DFT results

Crystal	Symmetry	Method	Remark	Highest zone-center phonon [cm⁻¹]
V3Cr2Al	P4/mmm	HSE06	without LO-TO splitting	373
TiV4	Fmmm	MACE-MPA-0 (machine-learned potential)	without LO-TO splitting	255
BaYGe2	Cmcm	PET-OMat-S (machine-learned potential)	without LO-TO splitting	193
Ag3NbS3Se	R3m	PET-OMat-S (machine-learned potential)	without LO-TO splitting	380
ordered Cs0.75Rb0.25Cl	Im-3m	PET-MAD-S 1.6 (machine-learned potential)	without LO-TO splitting	128
SnGe9Si2	P-4m2	PET-OMAD-S (machine-learned potential)	without LO-TO splitting	381
PtNi3Ge4	Pm	MACE-MPA-0 (machine-learned potential)	without LO-TO splitting	256
PtCoNi6	Pmm2	MACE-MPA-0 (machine-learned potential)	without LO-TO splitting	266
Co4AgCu	Amm2	PBEsol	without LO-TO splitting	267
ordered ScAs0.5Sb0.5	P4/mmm	PBEsol	without LO-TO splitting	272
Zr2WAl	P4/mmm	PBEsol	without LO-TO splitting	276
Na2LiWO3Br3	R3	PET-OMAD-S (machine-learned potential)	without LO-TO splitting	885